First-principles data

LiY3S3TeSe (P-6) was studied in DFT (LDA), where its electron band mass equals 0.53 m0.
A P dopant on a Ge site (site 4 of 4) in Si3Ge2Sn (P3m1) (1 in 12) was studied in PET-OMAD-S (machine-learned potential), where its ΔE_sub equals 0.39 eV.